Simulation summary

1. Al1 As3 Ga1 In1 (P3m1, #156), -0.75% uniaxial strain along [11-20]: SevenNet-0 (machine-learned potential) ΔE vs. the undeformed cell 0.289 meV/atom, uniaxial tensile stress (negative in compression) -0.483 GPa
2. C2 K2 Pd1 (P-3m1, #164), -1.2% uniaxial strain along [0001]: PBE ΔE vs. the undeformed cell 3.116 meV/atom, uniaxial tensile stress (negative in compression) -3.139 GPa
3. rock-salt AgCl (Fm-3m), -3% biaxial strain in the (111) plane: PBE ΔE vs. the undeformed cell 4.111 meV/atom, average of the two in-plane principal stresses (tension taken as positive) -0.952 GPa
4. chalcopyrite CuInS2, -3% biaxial strain in the (100) plane: PBE ΔE vs. the undeformed cell 9.235 meV/atom, average of the two in-plane principal stresses (tension taken as positive) -2.223 GPa
5. Cs6NiCdO2 (P-6m2), -1.5% biaxial strain in the (10-10) plane, other dimensions held: MACE-MPA-0 (machine-learned potential) ΔE vs. the undeformed cell 0.806 meV/atom, average of the two in-plane principal stresses (tension taken as positive) -0.176 GPa
6. galena (PbS) (Fm-3m, #225), +4.5% uniaxial strain along [110], other dimensions held: PET-OMAD-S (machine-learned potential) ΔE vs. the undeformed cell 13.16 meV/atom, uniaxial tensile stress (negative in compression) 3.505 GPa
7. Mo2S3Se (P3m1), +1.2% uniaxial strain along [11-20]: PBE+D3(BJ) ΔE vs. the undeformed cell 1.495 meV/atom, uniaxial tensile stress (negative in compression) 2.362 GPa
8. V4GaS8 (F-43m), -1.2% uniaxial strain along [001]: CHGNet 0.3.0 (machine-learned potential) ΔE vs. the undeformed cell 0.325 meV/atom, uniaxial tensile stress (negative in compression) -0.469 GPa
9. epsilon-Ag3Sn (Pmmn, #59), +1.5% biaxial strain in the (001) plane: PBE (remark: doubtful) ΔE vs. the undeformed cell 2.052 meV/atom
10. Cd1 O2 Zn1 (P-4m2, #115), +4.5% shear strain between [110] and [001]: LDA ΔE vs. the undeformed cell 3.119 meV/atom, shear stress 1.693 GPa
11. B1 Co1 Fe1 (Fmmm, #69), +4.5% shear strain between [010] and [100]: PET-OMat-S (machine-learned potential) ΔE vs. the undeformed cell 6.920 meV/atom, shear stress 5.569 GPa
12. sigma-Ta2Al (P42/mnm), -1% uniaxial strain along [110]: EAM (force field) ΔE vs. the undeformed cell 0.712 meV/atom, uniaxial tensile stress (negative in compression) -1.264 GPa
13. La4Ni3O8 (I4/mmm), +1% biaxial strain in the (001) plane: CHGNet 0.3.0 (machine-learned potential) ΔE vs. the undeformed cell 1.859 meV/atom, average of the two in-plane principal stresses (tension taken as positive) 2.188 GPa
14. HfZrCN (Cm), +1.6% uniaxial strain along [100], other dimensions held: PET-OMAD-S (machine-learned potential) ΔE vs. the undeformed cell 3.881 meV/atom, uniaxial tensile stress (negative in compression) 6.415 GPa
15. La1 O1 S1 (Cmce, #64), -1.5% biaxial strain in the (001) plane: PET-OMAD-S (machine-learned potential) ΔE vs. the undeformed cell 3.433 meV/atom, average of the two in-plane principal stresses (tension taken as positive) -1.746 GPa
16. Al1 In1 N5 Sc3 (I4mm, #107), +3% biaxial strain in the (110) plane, other dimensions held: PET-MAD-S 1.6+D3(BJ) (machine-learned potential) ΔE vs. the undeformed cell 26.56 meV/atom, average of the two in-plane principal stresses (tension taken as positive) 11.80 GPa